The reaction O-H* + Ru(tmm)(CO)3 → O-Ru(CO)3(tmm·H)* (Ru(tmm)(CO)3 = tricarbonyl(trimethylenemethane)ruthenium) at a full inhibitor layer of (dimethylamino)trimethylsilane (bound by SiMe3(NMe2) + H* → SiC3H9* + C2H7N; 3.4 per nm²), less one molecule per cell, on Si(100)-(2×1) with one Si–OH and one Si–H per dimer and all Si–OH sites along the same edge of the row (slab cell with a surface area of 1.18 nm²) was studied in r2SCAN+rVV10, where its reacting H-C distance at the transition state equals 1.20 angstrom, its reacting Ru-O distance at the transition state equals 2.98 angstrom, its reacting O-H distance at the transition state equals 1.72 angstrom and its reacting Ru-C distance at the transition state equals 2.45 angstrom.